Relaxed structures from a DFT study of these cases:
- an O vacancy with added Se near the interface of amorphous Al2O3 on amorphous InGaZnO4
- an O vacancy near the interface of amorphous Al2O3 on amorphous InGaZnO4

They can include metastable forms and reference structures, such as a clean host or a free molecule. Learned potentials proposed many of the starting structures, and made any amorphous part.

A periodic cell (Al52Ga20In20O157SeZn20, charge +3, net moment 1 μB), relaxed in r2SCAN:
270
Lattice="11 0 0 0 11 0 0 0 25.6374" pbc="T T T"
O 7.572 9.491 0.228
Ga 8.308 3.746 0.305
O 0.27 9.921 0.258
In 2.591 3.944 0.512
Zn 6.978 0.264 0.728
Zn 3.567 0.521 0.69
O 5.691 7.194 0.65
In 9.402 9.093 1.042
Ga 5.704 5.309 1.058
O 8.986 5.32 1.083
In 3.582 7.513 1.105
O 5.862 3.246 1.173
In 10.953 6.15 1.157
O 1.397 7.723 1.161
O 3.853 5.375 1.374
O 9.089 2.655 1.612
Zn 10.985 2.907 1.636
O 3.113 2.18 1.681
O 3.29 9.873 1.71
O 0.422 0.982 1.76
Zn 1.421 9.636 1.864
O 0.925 4.483 2.177
O 5.782 0.29 2.391
O 8.723 10.647 2.428
Ga 5.702 2.127 2.547
O 9.575 7.562 2.541
O 6.394 5.599 2.856
Zn 8.429 5.822 2.906
Ga 10.298 0.349 3.042
O 4.283 7.731 3.11
Ga 2.804 2.023 3.464
Zn 8.781 2.918 3.478
O 0.293 9.747 3.486
In 4.204 9.915 3.586
O 0.958 6.738 3.72
O 7.084 2.144 3.803
O 4.546 2.735 3.891
Zn 4.918 4.753 3.886
Ga 1.26 4.902 3.961
Ga 10.636 7.998 3.991
In 7.317 10.946 4.097
O 9.348 4.569 4.239
Zn 2.797 7.142 4.189
In 6.035 7.363 4.268
O 2.877 0.451 4.425
O 1.598 3.037 4.362
O 10.035 1.487 4.47
O 3.147 5.23 4.548
O 5.963 9.432 4.552
O 7.916 6.94 5.024
Zn 1.456 10.162 5.008
O 2.839 8.836 5.102
Ga 5.765 2.496 5.419
O 6.156 4.314 5.475
O 8.671 10.054 5.477
Zn 0.053 2.957 5.601
O 10.629 8.169 5.81
O 6.649 0.993 5.949
O 0.775 4.912 5.896
In 8.282 5.025 5.936
O 5.054 6.867 6.099
In 2.722 4.04 6.289
In 9.687 0.557 6.426
O 4.163 2.397 6.538
In 8.621 8.249 6.606
Zn 2.755 0.92 6.74
Zn 0.255 6.54 6.74
O 0.725 10.759 6.713
In 3.764 8.239 6.876
O 9.692 2.64 7.025
O 1.479 2.504 7.109
Zn 5.672 5.389 7.216
O 4.173 10.376 7.163
O 9.366 6.321 7.404
O 1.688 7.659 7.644
In 6.332 10.805 7.567
O 7.391 4.434 7.76
Ga 0.735 9.262 7.814
O 3.943 4.575 7.946
O 7.035 8.847 7.875
O 8.39 0.435 8.126
Ga 4.321 2.597 8.446
In 8.019 2.556 8.476
O 6.013 1.827 8.638
O 10.067 9.083 8.646
In 0.176 3.065 8.678
O 3.205 1.122 8.95
Zn 8.479 5.523 9.011
O 4.101 8.331 8.975
Ga 3.77 10.258 9.007
O 5.84 6.073 9.245
O 1.877 9.795 9.271
O 9.371 3.818 9.628
In 6.184 8.09 9.611
O 10.81 1.28 9.74
Ga 4.277 5.227 9.698
Zn 2.235 7.766 9.72
O 1.563 3.988 9.93
O 5.491 10.362 9.875
In 9.306 10.897 9.937
Zn 1.543 0.56 9.981
O 4.299 3.392 10.198
O 8.326 7.066 10.244
Ga 9.97 7.952 10.154
O 0.493 7.01 10.434
Zn 6.069 1.281 10.518
O 8.006 1.47 10.614
O 3.27 6.361 10.748
Ga 2.702 3.016 11.094
O 9.763 9.412 11.339
O 2.128 1.367 11.626
In 9.294 2.771 11.592
In 1.038 5.348 11.567
O 3.175 9.059 11.774
Zn 4.714 10.234 11.816
Ga 4.244 7.352 12.036
O 5.769 8.518 12.049
Zn 7.888 6.391 12.065
O 5.194 1.046 12.205
O 5.856 6.024 12.213
O 10.968 3.644 12.278
O 2.639 4.212 12.471
O 8.259 4.523 12.456
Se 5.71 4.265 12.57
O 10.085 1.093 12.864
Ga 0.942 1.245 13.034
Ga 9.813 9.047 13.165
O 8.293 7.893 13.264
Ga 2.194 9.11 13.319
O 0.528 8.251 13.452
O 3.366 7.017 13.569
Ga 6.15 1.199 13.711
O 0.51 5.617 13.653
Zn 3.668 4.95 13.807
Ga 6.643 8.56 13.788
O 7.636 2.245 13.908
O 1.574 10.76 13.916
Al 0.156 3.955 14.073
Al 8.012 4.011 14.126
O 1.086 2.487 14.34
O 6.466 10.367 14.253
Al 0.619 6.966 14.703
O 9.564 9.969 14.702
In 9.386 1.084 14.9
O 9.562 3.663 14.884
O 7.522 5.513 14.998
O 3.124 9.149 14.997
O 5.771 7.623 15.224
O 5.388 1.421 15.426
Al 3.662 7.474 15.387
O 4.166 5.691 15.555
O 10.219 7.245 15.696
Al 2.05 10.425 15.672
O 3.133 3.448 15.784
Al 5.899 5.728 15.824
O 1.982 6.73 15.753
Al 6.286 10.966 15.969
Al 1.467 2.494 16.101
O 0.721 4.247 16.098
Al 8.647 6.511 16.109
Al 2.429 5.045 16.241
Al 9.876 8.996 16.199
O 2.37 1.009 16.301
O 7.96 0.314 16.357
Al 4.642 2.747 16.406
O 8.197 8.267 16.376
O 0.567 9.652 16.369
O 10.639 1.855 16.536
O 5.888 4.044 16.591
Al 9.92 3.563 16.738
O 5.532 9.697 16.851
Al 6.548 8.205 16.974
O 8.982 5.118 17.172
O 8.174 2.793 17.29
O 6.725 6.367 17.335
O 3.96 7.645 17.334
Al 7.343 4.295 17.605
O 2.793 10.149 17.648
Al 7.987 1.174 17.897
O 4.358 1.986 17.945
Al 4.217 9.269 17.933
O 2.559 5.197 17.968
O 1.617 2.587 18.074
Al 1.053 9.585 18.081
Al 2.705 1.058 18.163
Al 2.767 6.869 18.433
O 10.389 3.506 18.546
O 10.201 9.097 18.474
O 6.508 0.514 18.615
O 1.413 7.958 18.599
Al 10.963 1.775 18.677
Al 1.192 4.284 18.748
O 6.762 8.459 18.743
O 0.949 0.198 18.834
O 9.402 0.819 18.844
O 0.157 5.743 18.898
Al 9.498 5.045 19.243
Al 7.241 6.755 19.187
O 7.495 4.746 19.312
O 8.982 6.833 19.315
Al 10.735 7.431 19.282
Al 5.165 1.508 19.492
O 4.584 9.319 19.684
Al 9.521 10.265 19.669
Al 6.412 9.928 19.839
O 3.417 0.861 19.874
O 3.489 6.734 20.026
O 1.899 4.242 20.423
O 5.977 6.368 20.372
O 0.516 1.905 20.459
O 6.042 2.792 20.463
O 8.033 10.147 20.518
Al 1.012 0.185 20.74
Al 6.174 4.606 20.821
Al 4.883 7.74 20.82
O 5.631 0.34 20.885
O 2.109 9.761 20.863
O 9.797 4.717 20.963
O 0.143 7.474 21.01
Al 3.798 10.46 20.985
Al 2.978 5.468 21.14
O 10.498 10.325 21.084
Al 1.316 2.98 21.538
O 6.247 8.765 21.485
O 4.412 4.55 21.666
Al 6.64 1.653 21.844
Al 0.084 5.787 21.848
Al 1.693 8.179 21.802
O 3.639 8.272 22.047
O 1.847 6.291 22.213
Al 7.63 9.615 22.167
O 8.3 2.34 22.267
O 7.219 4.85 22.314
Al 8.906 4.192 22.417
O 1.021 0.472 22.549
O 2.715 2.446 22.539
O 0.439 3.971 22.666
O 3.908 10.949 22.777
Al 4.168 3.352 22.947
Al 10.636 10.238 22.89
O 7.027 0.104 23.031
O 9.098 9.079 23.013
O 5.634 2.379 23.147
O 9.805 5.938 23.114
Al 2.493 0.84 23.334
O 0.799 8.865 23.297
O 5.048 6.456 23.581
Al 6.6 5.768 23.71
Al 4.163 7.924 23.673
Al 9.297 7.46 23.783
Al 5.385 10.846 23.773
Al 8.725 1.716 23.89
O 10.027 0.535 24.203
O 9.336 3.538 24.232
O 7.596 7.174 24.208
O 5.376 9.139 24.268
Al 0.119 3.942 24.361
O 4.083 3.478 24.711
O 2.853 8.071 24.812
O 2.163 0.512 24.991
Al 5.736 2.644 25.035
Al 1.062 8.405 25.033
O 6.708 4.618 25.098
O 7.52 1.957 25.198
O 1.025 5.16 25.228
O 10.287 7.666 25.247
Al 6.568 8.229 25.21
O 5.22 0.814 25.27
O 0.626 2.584 25.366
Al 0.459 0.75 25.516

A periodic cell (Al52Ga20In20O157SeZn20, charge +3, net moment 1 μB), relaxed in r2SCAN:
270
Lattice="11 0 0 0 11 0 0 0 25.6374" pbc="T T T"
O 0.255 9.902 0.246
Ga 8.278 3.683 0.303
O 7.53 9.446 0.29
O 5.514 7.115 0.389
In 2.558 3.897 0.466
Zn 6.964 0.251 0.725
Zn 3.591 0.494 0.68
Ga 5.671 5.283 0.985
O 8.878 5.294 1.033
In 3.487 7.429 1.141
In 9.388 9.071 1.06
O 5.935 3.26 1.152
In 10.878 6.112 1.157
O 1.339 7.696 1.178
O 3.827 5.295 1.389
O 9.106 2.62 1.607
O 0.445 0.961 1.749
O 3.161 2.174 1.657
Zn 10.997 2.885 1.657
O 3.264 9.871 1.704
Zn 1.403 9.63 1.854
O 0.864 4.5 2.186
O 5.767 0.294 2.374
O 8.703 10.646 2.388
Ga 5.687 2.131 2.519
O 9.579 7.505 2.538
O 6.348 5.654 2.768
Zn 8.371 5.793 2.882
Ga 10.282 0.333 3.004
O 4.251 7.71 3.081
Ga 2.808 2.029 3.432
Zn 8.79 2.908 3.471
O 0.267 9.726 3.464
In 4.168 9.893 3.567
O 7.073 2.151 3.781
Zn 4.88 4.746 3.782
O 1.021 6.739 3.79
O 4.548 2.723 3.879
Ga 1.241 4.89 3.972
Ga 10.655 7.956 3.981
In 7.291 10.938 4.075
O 9.319 4.588 4.195
In 6.005 7.37 4.247
O 1.543 3 4.275
Zn 2.876 7.096 4.338
O 2.872 0.469 4.434
O 10.002 1.465 4.423
O 3.126 5.144 4.524
O 5.923 9.439 4.533
O 7.851 6.922 5.031
Zn 1.414 10.146 4.998
O 2.848 8.882 5.104
Ga 5.827 2.512 5.393
O 6.143 4.356 5.392
O 8.65 9.986 5.385
Zn 0.117 2.84 5.583
O 10.597 8.118 5.791
O 0.786 4.843 5.931
In 8.297 5.022 5.923
O 4.829 6.863 5.941
O 6.71 1 5.952
In 9.636 0.49 6.35
In 2.753 4.014 6.309
Zn 2.935 0.921 6.509
O 4.286 2.408 6.563
In 8.602 8.221 6.589
Zn 0.26 6.512 6.736
O 0.623 10.715 6.658
In 3.76 8.313 6.909
O 1.607 2.356 7.021
O 9.804 2.523 7.014
Zn 5.562 5.343 7.027
O 4.15 10.484 7.236
O 9.358 6.295 7.386
O 1.689 7.686 7.61
In 6.34 10.829 7.598
O 7.441 4.298 7.68
O 6.993 8.849 7.814
Ga 0.732 9.273 7.791
O 3.888 4.501 8
O 8.426 0.379 8.095
In 8.073 2.489 8.469
Ga 4.427 2.635 8.499
In 0.29 2.909 8.593
O 10.07 9.029 8.624
O 6.076 1.766 8.707
O 5.789 6.104 8.774
Zn 8.468 5.423 8.972
O 4.083 8.401 8.976
Ga 3.805 10.344 9.104
O 1.877 9.874 9.218
O 3.347 1.256 9.309
O 9.474 3.725 9.541
In 6.173 7.996 9.535
Ga 4.388 5.376 9.706
Zn 2.226 7.832 9.712
O 10.833 1.246 9.881
O 1.649 3.734 9.916
In 9.349 10.757 9.868
O 5.535 10.319 9.951
Ga 9.98 7.837 10.106
Zn 1.571 0.495 10.177
O 8.344 6.988 10.169
O 4.526 3.541 10.261
O 0.523 6.948 10.342
Zn 6.216 1.133 10.607
O 8.139 1.319 10.636
O 3.186 6.388 10.706
Ga 2.936 2.861 11.038
O 5.761 6.723 11.287
O 9.791 9.298 11.305
In 9.628 2.57 11.386
In 1.266 5.292 11.373
Se 6.39 3.97 11.64
O 3.07 9.182 11.716
O 2.214 1.321 11.772
Zn 7.6 6.672 12.017
Ga 4.272 7.589 12.01
Zn 4.563 10.441 11.991
O 10.733 4.055 12.188
O 5.278 1.17 12.307
O 2.789 4.127 12.34
O 7.928 4.707 12.463
O 5.522 8.912 12.616
O 10.234 1.24 12.933
Ga 9.805 8.946 13.124
Ga 1.086 1.253 13.22
O 8.172 7.978 13.317
O 0.536 8.181 13.433
Ga 2.219 9.067 13.377
O 3.34 7.204 13.54
Zn 3.275 5.198 13.729
O 1.055 5.527 13.786
Ga 6.154 1.292 13.898
Al 0.158 4.039 13.892
O 7.682 2.361 14.013
O 1.536 10.709 14.026
Ga 6.625 8.821 14.05
Al 8.051 4.101 14.153
O 1.136 2.674 14.345
O 9.589 9.986 14.584
O 6.582 10.589 14.58
Al 0.684 6.944 14.727
O 9.662 4.035 14.832
In 9.353 1.082 14.896
O 7.411 5.513 15.047
O 3.121 9.196 15.084
O 4.132 5.721 15.429
O 5.739 7.69 15.376
O 10.168 7.245 15.542
Al 3.687 7.546 15.456
O 5.404 1.58 15.585
Al 2.01 10.412 15.794
O 3.07 3.503 15.912
Al 5.824 5.787 15.912
O 1.999 6.828 15.861
Al 8.617 6.538 16.083
Al 9.84 9.023 16.06
Al 1.428 2.566 16.167
Al 2.434 5.122 16.331
Al 6.339 0.221 16.383
O 2.264 1.032 16.358
O 10.599 1.973 16.407
O 8.198 8.299 16.389
O 8.16 0.294 16.465
Al 4.573 2.838 16.545
O 0.745 4.327 16.473
O 0.484 9.637 16.457
Al 9.955 3.688 16.726
O 5.785 4.149 16.748
Al 6.537 8.262 17.039
O 5.544 9.775 16.98
O 8.219 2.929 17.094
O 9.001 5.225 17.2
O 6.745 6.396 17.387
O 3.997 7.66 17.415
Al 7.353 4.377 17.578
O 2.727 10.14 17.684
Al 8.124 1.368 17.855
Al 4.194 9.309 17.992
O 4.175 2.06 18.05
O 2.641 5.258 18.063
O 6.456 0.94 18.192
Al 2.622 1.058 18.246
O 1.535 2.569 18.186
Al 0.993 9.561 18.189
O 10.298 3.509 18.59
Al 2.844 6.91 18.578
Al 1.164 4.337 18.653
O 1.435 7.937 18.697
O 10.233 9.095 18.677
Al 10.939 1.84 18.845
O 6.763 8.441 18.801
O 0.888 0.219 18.906
O 0.128 5.755 18.946
O 9.364 0.908 18.972
Al 7.242 6.749 19.209
O 7.515 4.7 19.314
Al 9.481 5.044 19.296
Al 5.162 1.494 19.44
O 8.962 6.821 19.42
Al 10.71 7.429 19.365
O 4.554 9.322 19.728
Al 9.476 10.298 19.726
O 3.42 0.745 19.94
Al 6.329 9.684 20.036
O 3.536 6.731 20.199
O 1.849 4.248 20.41
O 6.021 6.32 20.411
O 6.005 2.797 20.453
O 8.004 9.989 20.524
O 0.452 1.899 20.59
O 5.877 0.355 20.698
Al 0.926 0.175 20.807
Al 6.198 4.562 20.776
O 1.915 9.678 20.82
O 9.789 4.689 21.015
Al 3.614 10.24 20.999
O 0.077 7.432 21.102
Al 2.938 5.409 21.174
O 10.371 10.419 21.198
Al 4.935 7.469 21.261
Al 1.312 3.013 21.548
O 6.23 8.727 21.622
O 4.393 4.508 21.688
Al 6.678 1.643 21.75
Al 1.617 8.136 21.833
Al 0.065 5.751 21.898
O 3.555 8.471 22.083
O 8.297 2.343 22.247
Al 7.673 9.598 22.214
O 7.188 4.823 22.305
O 1.846 6.286 22.257
Al 8.87 4.182 22.442
O 2.685 2.416 22.533
O 1.048 0.374 22.608
O 0.48 3.999 22.704
O 3.947 10.979 22.705
Al 4.169 3.262 22.899
O 7.088 0.108 23.033
Al 10.62 10.213 22.959
O 5.618 2.259 23.111
O 5.069 6.706 23.074
O 9.093 9.052 23.1
O 9.77 5.891 23.172
Al 2.518 0.816 23.325
O 0.762 8.816 23.339
Al 6.51 5.812 23.608
Al 4.109 8.082 23.7
Al 5.412 10.949 23.726
Al 9.253 7.415 23.816
Al 8.699 1.677 23.856
O 10.02 0.536 24.228
O 9.327 3.499 24.232
O 7.521 7.177 24.18
O 5.346 9.234 24.295
Al 0.093 3.939 24.375
O 4.077 3.465 24.663
O 2.818 8.021 24.842
O 2.187 0.503 24.99
Al 5.738 2.668 25
O 6.564 4.626 24.973
Al 1.019 8.361 25.057
O 7.512 1.967 25.177
O 0.995 5.162 25.242
Al 6.522 8.257 25.188
O 5.231 0.842 25.272
O 10.233 7.633 25.282
O 0.655 2.586 25.373
Al 0.475 0.74 25.506

A periodic cell (Al52Ga20In20O157SeZn20, charge +4), relaxed in r2SCAN:
270
Lattice="11 0 0 0 11 0 0 0 25.6374" pbc="T T T"
O 7.551 9.511 0.227
Ga 8.325 3.764 0.285
O 0.291 9.94 0.267
In 2.614 3.95 0.524
Zn 6.99 0.298 0.745
Zn 3.597 0.475 0.703
O 5.692 7.203 0.655
Ga 5.718 5.311 1.048
In 9.4 9.125 0.984
In 3.602 7.526 1.105
O 5.855 3.269 1.159
O 9.028 5.295 1.154
In 10.98 6.166 1.198
O 1.422 7.735 1.182
O 3.866 5.375 1.434
O 9.126 2.632 1.545
Zn 0 2.936 1.647
O 0.495 1.01 1.784
O 3.255 2.162 1.756
O 3.279 9.883 1.772
Zn 1.413 9.642 1.88
O 0.997 4.465 2.218
O 5.72 0.316 2.384
O 8.723 10.699 2.353
Ga 5.46 2.152 2.498
O 9.595 7.607 2.486
O 6.392 5.634 2.837
Zn 8.41 5.915 2.907
Ga 10.302 0.366 2.998
O 4.283 7.77 3.124
Zn 8.632 2.958 3.333
Ga 2.74 2.041 3.509
O 0.296 9.769 3.508
In 4.222 9.934 3.632
O 6.95 2.22 3.699
O 0.914 6.734 3.714
Zn 4.859 4.83 3.831
In 7.322 0.048 4.019
O 4.465 2.799 3.972
Ga 1.332 4.918 3.998
Ga 10.595 8.021 3.973
Zn 2.735 7.223 4.105
In 6.072 7.434 4.229
O 9.363 4.446 4.303
O 9.928 1.516 4.377
O 2.868 0.46 4.493
O 1.565 3.032 4.472
O 3.135 5.315 4.617
O 6.01 9.514 4.55
O 8.026 6.952 4.822
Zn 1.466 10.055 5.06
Zn 10.717 3.206 5.314
O 2.887 8.782 5.25
Ga 5.837 2.611 5.367
O 6.174 4.435 5.394
O 8.661 10.065 5.369
O 10.618 8.16 5.793
O 6.797 1.152 5.924
O 0.74 4.897 5.942
In 8.206 5.082 5.894
O 5.331 7.011 6.124
In 9.724 0.554 6.309
In 2.691 4.077 6.397
Zn 2.88 0.976 6.487
In 8.604 8.265 6.498
O 4.356 2.671 6.658
O 0.677 10.739 6.69
Zn 0.153 6.509 6.771
In 3.546 7.637 6.926
O 9.844 2.599 6.982
Zn 5.667 5.391 7.164
O 4.234 10.733 7.21
O 1.861 2.41 7.37
O 9.242 6.327 7.359
In 6.392 10.794 7.384
O 7.352 4.344 7.717
O 3.623 5.486 7.676
O 1.525 7.6 7.712
O 7.108 8.896 7.797
Ga 0.704 9.261 7.797
O 8.49 0.414 8.034
In 8.059 2.489 8.407
Ga 4.412 2.248 8.46
In 0.244 2.948 8.581
O 6.13 1.629 8.691
O 10.06 9.025 8.666
O 4.048 8.34 8.83
Ga 3.809 10.229 8.943
Zn 8.429 5.444 8.99
O 5.843 6.075 9.215
O 1.867 9.823 9.211
In 6.143 8.099 9.428
O 3.43 1.045 9.486
O 9.398 3.74 9.547
Ga 4.144 5.39 9.485
O 4.197 3.56 9.744
In 9.354 10.788 9.838
O 10.835 1.272 9.87
Zn 2.165 7.906 9.853
O 5.551 10.152 9.914
O 1.472 3.833 10.002
Zn 1.569 0.464 10.139
O 8.312 6.984 10.224
Ga 9.957 7.861 10.158
Zn 6.258 0.983 10.532
O 0.493 6.969 10.488
O 8.134 1.343 10.622
O 3.223 6.431 10.709
Ga 2.851 2.881 10.911
O 9.759 9.337 11.323
In 9.612 2.589 11.411
In 1.176 5.279 11.518
O 2.116 1.394 11.716
O 3.108 9.069 11.721
Zn 4.684 10.199 11.81
Zn 7.673 6.516 12.014
Ga 4.223 7.332 12.041
O 5.26 1.004 12.179
O 3.056 4.177 12.199
Se 5.906 4.195 12.239
O 5.704 8.494 12.2
O 5.704 5.969 12.259
O 10.614 4.077 12.363
O 7.754 4.446 12.39
O 10.181 1.154 12.91
Ga 9.815 8.938 13.125
Ga 1.03 1.189 13.158
O 8.242 7.856 13.286
O 0.536 8.145 13.421
Ga 2.234 9.02 13.354
O 3.273 7.146 13.575
Ga 6.118 1.191 13.747
Zn 3.306 5.031 13.796
O 1.119 5.46 13.756
Ga 6.609 8.582 13.864
O 7.637 2.206 13.983
O 1.546 10.663 13.973
Al 0.138 4.01 14.103
Al 7.963 3.96 14.134
O 1.134 2.587 14.288
O 6.468 10.381 14.32
O 9.559 9.921 14.624
Al 0.72 6.901 14.691
In 9.341 1.025 14.889
O 9.539 3.831 14.868
O 7.432 5.462 14.975
O 3.153 9.161 15.053
O 5.75 7.613 15.279
O 4.124 5.672 15.444
Al 3.673 7.489 15.44
O 5.362 1.424 15.461
O 10.2 7.14 15.519
Al 2.032 10.376 15.739
O 3.085 3.446 15.833
Al 5.842 5.718 15.845
O 1.987 6.78 15.874
Al 8.634 6.441 16.032
Al 6.273 10.984 16.038
Al 1.423 2.503 16.1
O 0.68 4.264 16.142
Al 9.877 8.912 16.067
O 2.29 0.995 16.307
Al 2.393 5.046 16.279
O 7.972 0.278 16.386
O 10.591 1.887 16.422
Al 4.599 2.747 16.434
O 8.226 8.196 16.363
O 0.516 9.584 16.399
O 5.824 4.053 16.638
Al 9.884 3.573 16.74
O 5.536 9.678 16.883
Al 6.568 8.187 17
O 8.953 5.125 17.175
O 8.14 2.801 17.264
O 6.694 6.346 17.357
O 3.978 7.62 17.361
Al 7.312 4.308 17.619
O 2.755 10.124 17.645
Al 7.993 1.184 17.904
Al 4.197 9.259 17.939
O 4.309 1.961 17.959
O 2.562 5.181 17.999
O 1.566 2.577 18.09
Al 0.997 9.559 18.131
Al 2.659 1.044 18.178
Al 2.76 6.86 18.45
O 6.495 0.53 18.597
O 10.35 3.492 18.555
O 1.412 7.942 18.641
O 10.219 9.082 18.607
Al 10.954 1.789 18.766
Al 1.178 4.284 18.765
O 6.8 8.459 18.757
O 0.937 0.2 18.858
O 9.403 0.833 18.862
O 0.141 5.732 18.916
Al 7.247 6.75 19.206
O 7.496 4.727 19.332
Al 9.485 5.031 19.28
Al 10.724 7.421 19.337
O 8.978 6.81 19.376
Al 5.142 1.499 19.5
O 4.587 9.31 19.683
Al 9.521 10.283 19.715
Al 6.414 9.925 19.844
O 3.39 0.842 19.893
O 3.495 6.733 20.039
O 1.899 4.244 20.437
O 5.979 6.364 20.382
O 0.519 1.909 20.509
O 6.027 2.786 20.47
O 8.023 10.181 20.539
Al 1.024 0.184 20.776
Al 6.174 4.601 20.825
Al 4.889 7.736 20.823
O 5.625 0.335 20.883
O 2.099 9.747 20.879
O 9.82 4.688 20.993
Al 3.795 10.439 20.999
O 0.141 7.454 21.059
O 10.489 10.367 21.133
Al 2.985 5.47 21.15
O 6.257 8.763 21.49
Al 1.339 2.989 21.567
O 4.419 4.557 21.676
Al 6.638 1.65 21.844
Al 1.696 8.171 21.82
Al 0.103 5.769 21.883
O 3.651 8.285 22.05
O 1.871 6.294 22.239
Al 7.635 9.619 22.178
O 8.299 2.343 22.28
O 7.222 4.852 22.32
Al 8.9 4.186 22.43
O 1.045 0.47 22.586
O 2.736 2.445 22.553
O 0.491 3.993 22.701
O 3.919 10.945 22.787
Al 10.648 10.248 22.922
O 7.031 0.111 23.038
Al 4.179 3.363 22.955
O 9.104 9.09 23.036
O 9.813 5.924 23.142
O 5.638 2.385 23.154
O 0.808 8.868 23.315
Al 2.521 0.845 23.353
O 5.058 6.463 23.603
Al 6.616 5.784 23.707
Al 4.169 7.93 23.674
Al 9.315 7.462 23.785
Al 5.395 10.848 23.78
Al 8.728 1.712 23.897
O 10.043 0.552 24.235
O 9.361 3.534 24.24
O 7.611 7.187 24.217
O 5.375 9.143 24.273
Al 0.138 3.967 24.384
O 4.094 3.499 24.721
O 2.865 8.08 24.824
O 2.197 0.535 25.017
Al 5.742 2.643 25.033
Al 1.075 8.408 25.043
O 6.747 4.649 25.106
O 7.518 1.971 25.195
Al 6.567 8.236 25.207
O 5.225 0.82 25.274
O 1.036 5.181 25.27
O 10.306 7.67 25.253
O 0.679 2.613 25.392
Al 0.491 0.773 25.526
